{"compound": "Hf4NbN5", "space_group": "R-3m", "system": "Ta atom occupying a Hf lattice site (site 1 of 2), 25% Ta-doped", "method": "rSCAN", "DOS within ~0.4 eV of EF [states/eV per atom]": 0.299}
{"compound": "Y2Si2O7", "system": "(110) slab, ≈11 Å thick, O → Se substitution at the outermost O sites", "method": "WC", "theoretical VBM–CBM gap [eV]": 3.8}
{"compound": "Si6CN7", "space_group": "P1", "system": "close pair", "method": "r2SCAN", "remark": "doubtful: it includes the strain energy of another functional's geometry", "pair interaction energy E_int (negative values indicate attraction) [eV]": -0.267}
{"compound": "gamma-TiCu", "system": "(100) face, 9.4 Å thick film", "method": "SCAN", "vacuum work function [eV]": 3.6}
{"compound": "Si2Ge", "space_group": "Pm", "method": "GFN1-xTB (tight binding)", "DOS within ~0.4 eV of EF [states/eV per atom]": 0.440}
{"compound": "TiW2VO8", "space_group": "Cm", "method": "r2SCAN", "remark": "doubtful: it includes the strain energy of another functional's geometry", "formation energy per atom [eV atom⁻¹]": -2.5}
{"compound": "RuCoAl2", "space_group": "Fm-3m", "system": "neutral Al vacancy, 32-site supercell, all Δμ = 0 relative to the elemental phases", "method": "rev-vdW-DF2", "remark": "doubtful: it includes the strain energy of another functional's geometry", "formation energy [eV]": 4.2}
{"compound": "PdNiGe2", "space_group": "P21/m", "system": "(010) surface, 5.2 Å film", "method": "PET-OMat-S (machine-learned potential)", "surface energy σ [J/m²]": 1.1}
{"compound": "GeSb2Se4", "space_group": "R3m", "system": "sheet, 2 layers", "method": "rev-vdW-DF2", "remark": "doubtful", "vacuum work function [eV]": 4.7}
{"compound": "orthorhombic ZnSb", "system": "(001) face, 4.0 Å thick film", "method": "PBEsol", "surface energy σ [J/m²]": 0.5}
{"compound": "CoNiSi4", "space_group": "C2/m", "method": "MACE-MPA-0 (machine-learned potential)", "mean atomic volume [Å³/atom]": 13}
{"compound": "BaSnS2", "system": "(010) slab, ≈12 Å thick, Ba → Pb substitution at the outermost Ba sites", "method": "TPSS", "conduction band minimum below the vacuum level [eV]": 3.0}
{"compound": "ScAlN2", "space_group": "Pmmn", "system": "(010) face, 4.4 Å thick film", "method": "r2SCAN", "remark": "doubtful: it includes the strain energy of another functional's geometry", "surface energy σ [J/m²]": 1.1}
{"compound": "Hf3ZrS8", "space_group": "P2/m", "method": "PBE+D3(BJ)", "mean atomic volume [Å³/atom]": 22}
{"compound": "VMoGe4", "space_group": "P21/m", "system": "(010) surface, 5.2 Å film", "method": "PBEsol", "vacuum work function [eV]": 4.6}
{"compound": "NiTiO2Br2", "space_group": "Pmm2", "system": "two-dimensional (2D) nanosheet, 2 ML", "method": "LDA+U", "remark": "doubtful", "vacuum work function [eV]": 6.6}